Calculated properties

* amorphous SiO2 with 4.1 F per nm², surface F atom (bonded to Si, and to Al of the adsorbate; 0.5 Å below the adsorbate-free surface's top heavy atom) beside reacted AlMe3 (split into C2H6Al (on F and O) and CH3 (on Si)), coverage 0.69 per nm²: HSE06 ΔSCF on r2SCAN+rVV10 geometries (remark: its lab check passed, but had no case like this; one small patch, and a learned potential made the glass; the surface is metastable, as it has a lower form; other products may be lower) core-level F 1s binding energy (from the vacuum level of the adsorbate-free surface, calibrated to one measured line) 694.67 eV
* Ru(0001) (clean surface), F atom (bonded to Hf, and to Ru of the surface; one of 3 alike) of intact adsorbed HfF4, coverage 0.99 per nm²: PBEsol ΔSCF on r2SCAN+rVV10 geometries (remark: its lab check passed, but had no case like this) core-level F 1s binding energy (from the Fermi level, calibrated to one measured line) 684.06 eV
* a-InGaZnO4 with OH coverage of 6.9 nm⁻², F atom (bonded to Ga of the surface; accepting an H bond from O) of reacted F2 (split into F (on Ga and Zn) and F (on Ga)), coverage 0.86 per nm²: HSE06 ΔSCF on r2SCAN+rVV10 geometries (remark: its lab check passed, but had no case like this; one small patch, and a learned potential made the glass; the surface is metastable, as it has a lower form; other products may be lower) core-level F 1s binding energy (from the vacuum level of the adsorbate-free surface, calibrated to one measured line) 688.81 eV
* hydroxylated alpha-phase Al2O3 (0001) with 15.3 × 10¹⁴ bridging OH groups per cm², F atom (in HF, which has no bond to the surface; bonded to H; accepting 2 H bonds from O, donating an H bond to O) of reacted F2 (split into F (on O) and HF (with H from the slab, with no bond to the surface)), coverage 0.73 per nm²: PBEsol ΔSCF on r2SCAN+rVV10 geometries (remark: its lab check passed, but had no case like this; other products may be lower) core-level F 1s binding energy (from the vacuum level of the adsorbate-free surface, calibrated to one measured line) 689.71 eV
* hydroxylated monoclinic HfO2(-111), with 2.3 terminal OH and 2.3 bridging OH per nm², F atom (in F5Mo; bonded to Mo; one of 2 alike) of the adsorbed product of the step O-H* + MoF6 → O-MoF5* + HF, coverage 0.76 per nm²: r2SCAN ΔSCF on r2SCAN+rVV10 geometries (remark: its lab check passed, but had no case like this; the product may have lower forms) core-level F 1s binding energy (from the vacuum level of the adsorbate-free surface, calibrated to one measured line) 689.78 eV
* Si(100)-(2×1), with one F on each dimer atom, surface F atom (bonded to Si, and to Hf of the adsorbate; level with the adsorbate-free surface's top heavy atom; one of 2 alike) beside reacted HfCl4 (split into Cl3FHf (with F from the slab, on F) and Cl (on Si)), coverage 0.85 per nm²: HSE06 ΔSCF on r2SCAN+rVV10 geometries (remark: its lab check passed, but had no case like this; other products may be lower) core-level F 1s binding energy (from the vacuum level of the adsorbate-free surface, calibrated to one measured line) 692.09 eV
* fluorinated hexagonal La2O3(0001), with 15.0 F per nm², surface F atom (bonded to 2 La; 0.1 Å below the surface's top heavy atom; one of 3 alike): PBEsol ΔSCF on r2SCAN+rVV10 geometries (remark: its lab check passed, but had no case like this; one of several forms of this termination; the surface is metastable, as it has a lower form; a little less sure, as it converged slowly) core-level F 1s binding energy (from the vacuum level, calibrated to one measured line) 689.51 eV
* pristine RuAl (110) facet, F atom (in F5Mo; bonded to Mo, and to Al of the surface; F-Mo 2.20 Å, F-surface Al 1.83 Å; one of 2 alike) of reacted MoF6 (split into F5Mo (on Al and Ru) and F (on Al and Ru)), coverage 1.00 per nm²: PBEsol ΔSCF on r2SCAN+rVV10 geometries (remark: its lab check passed, but had no case like this; other products may be lower) core-level F 1s binding energy (from the Fermi level, calibrated to one measured line) 684.52 eV
* TiN(111), with a full layer of F in the places of the next N, surface F atom (bonded to 3 Ti; level with the surface's top heavy atom; one of 12 alike): r2SCAN ΔSCF on r2SCAN+rVV10 geometries (remark: its lab check passed, but had no case like this; an idealized termination) core-level F 1s binding energy (from the Fermi level, calibrated to one measured line) 686.03 eV
* CoSi2(111) without adsorbates, its outer trilayer consisting of one Co plane between two Si planes, F atom (bonded to Ti; F-Ti 1.76 Å) of intact adsorbed TiF4, coverage 0.91 per nm²: r2SCAN ΔSCF on r2SCAN+rVV10 geometries (remark: its lab check passed, but had no case like this) core-level F 1s binding energy (from the Fermi level, calibrated to one measured line) 684.49 eV
* O-covered Mo(110) (0.50 ML, threefold sites, 2×1), F atom (in F5W; bonded to W, and to Mo of the surface; one of 2 alike) of the adsorbed product of the step WF6 → WF5* + F*, coverage 0.89 per nm²: RPBE ΔSCF on r2SCAN+rVV10 geometries (remark: its lab check passed, but had no case like this; the product may have lower forms) core-level F 1s binding energy (from the Fermi level, calibrated to one measured line) 684.32 eV
* SiO2 on 4H-SiC(11-20), added F atom (bonded to 1 C at 1.42 Å; 0.5 Å into the amorphous SiO2 from the interface) at a C dangling bond (backed by three Si) with added F (charge 0; 0.2 Å into the 4H-SiC from the interface) in a stack: r2SCAN ΔSCF on HSE06 geometries (remark: atoms' shifts narrowly missed their lab check; one small model of the interface) core-level F 1s binding energy (from the valence band maximum of 4H-SiC, calibrated to one measured line) 684.23 eV